Simulation summary

We ran harmonic transition-state theory on RPBE//rev-vdW-DF2 on the reaction Ir(EtCp)(cod)* → Ir(cod)* + (EtCp)* on Ir(100) (cod: 1,5-cyclooctadiene) (remark: DFT didn't follow the whole path; the reactant is unbound in this method, so this means little) and found that its lg(k_fwd/s⁻¹) at 200 °C is 10.2, its lg(k_fwd/s⁻¹) at 300 °C is 10.7 and its lg(k_fwd/s⁻¹) at 400 °C is 11.0.
We ran harmonic transition-state theory on optB88-vdW//rev-vdW-DF2 on HCOOH* → HCOO* + H* on Ru(0001) with 1.3 2,3-dimethylbutadiene molecules per nm² preadsorbed (1.59 nm² cell, dmbd: 2,3-dimethylbutadiene) (remark: the same calculation in rev-vdW-DF2 missed its lab check on clean surfaces' barriers) and found that its lg(k_fwd/s⁻¹) at 200 °C is 13.0, its lg(k_fwd/s⁻¹) at 300 °C is 13.1, its lg(k_fwd/s⁻¹) at 400 °C is 13.1 and its log10 of the reverse reaction rate per site in s⁻¹ at unit coverages and 300 °C is 2.9.
We ran harmonic transition-state theory on RPBE//rev-vdW-DF2 on the reaction Rh(EtCp)(cod)* + H* → Rh(cod)* + EtCpH* on Rh(111) precovered with 10.2 H per nm² (1.57 nm² cell, EtCpH: 1-ethylcyclopentadiene, cod: 1,5-cyclooctadiene) (remark: the barrier may be too high, as the path starts above the reactants' lowest state; the path may rise further; a lower path may have been missed; only an estimate, as no saddle converged; may be too fast, as any rise to the separated fragments isn't counted) and found that its 200 °C forward rate constant per site at unit coverages, log10(k/s⁻¹) is -1.7, its 300 °C forward rate constant per site at unit coverages, log10(k/s⁻¹) is 0.9 and its 400 °C forward rate constant per site at unit coverages, log10(k/s⁻¹) is 2.6.
We ran harmonic transition-state theory on optB88-vdW//rev-vdW-DF2 on loss of the cyclo-CCHCHCHCH ligand from Mo(cyclo-CCHCHCHCH)(CH₂CHCH₂)(CO)₂* to the Mo(110) surface, leaving Mo(CH₂CHCH₂)(CO)₂* (remark: the same calculation in rev-vdW-DF2 missed its lab check on barriers; an adsorbate's ring lies on the surface, and has nearly left its metal) and found that its lg(k_fwd/s⁻¹) at 200 °C is 9.2, its lg(k_fwd/s⁻¹) at 300 °C is 9.8 and its lg(k_fwd/s⁻¹) at 400 °C is 10.3.
We ran harmonic transition-state theory on rev-vdW-DF2 on the bond-breaking step that turns adsorbed CHCHCHC into adsorbed CCHCHC plus hydrogen adatom on Al/Ru-terminated RuAl(110) (remark: this method missed its lab check on barriers) and found that its lg(k_fwd/s⁻¹) at 200 °C is 12.0, its lg(k_fwd/s⁻¹) at 300 °C is 12.2, its lg(k_fwd/s⁻¹) at 400 °C is 12.4 and its log10 of the reverse reaction rate per site in s⁻¹ at unit coverages and 300 °C is 8.0.